Calculated properties

Crystal & System & Method & Remark & Result \\
\hline
low-density amorphous InGaZnO$_{4}$ (4.75 g/cm³) & O atom (bonded to 2 Ga and 1 Zn at 1.83 to 2.07 Å), melt-quench model no. 5, without defects & LAK on r²SCAN geometries & such values missed their lab check; a learned potential made the glass; the sign means little, as η is near 1 & C_Q(¹⁷O) -4.91 MHz \\
amorphous InGaZnO_x (In/Ga/Zn molar ratio 1/1/4) & O atom (bonded to 1 In and 2 Zn; to 2 In and 2 Zn without the defect; 2.49 Å from the defect) at an O vacancy holding one H (charge -1; as H on metal; the missing O was bonded to 1 Ga and 2 Zn; nearest metals Ga at 1.9 Å, Zn at 2.0 Å, Zn at 2.5 Å, Zn at 3.5 Å and Zn at 3.6 Å) & LAK on r²SCAN geometries & such values missed their lab check; a learned potential made the glass; metals trap two of the electrons, and in HSE06 such forms are almost never as stable as charge +1; includes a lasting rearrangement of the glass & C_Q(¹⁷O) 4.41 MHz \\
amorphous InGaZnO_x (In/Ga/Zn molar ratio 2/1/1) & O atom (bonded to 2 Ga and 1 Zn; 3.89 Å from the defect) at interstitial H (charge +1; as a hydroxyl; nearest metals Zn at 2.3 Å, Ga at 2.4 Å, Zn at 2.9 Å, Zn at 3.0 Å and In at 3.0 Å) & LAK on r²SCAN geometries & such values missed their lab check; a learned potential made the glass; the structure isn't a minimum in HSE06 & C_Q(¹⁷O) 4.50 MHz \\
amorphous InGaZnO_x (In/Ga/Zn molar ratio 2/2/1) & O atom (bonded to 2 Ga and 1 Zn at 1.82 to 1.99 Å), melt-quench model no. 2, without defects & r2SCAN & such values missed their lab check; a learned potential made the glass & C_Q(¹⁷O) 5.22 MHz; EFG asymmetry parameter η 0.47 \\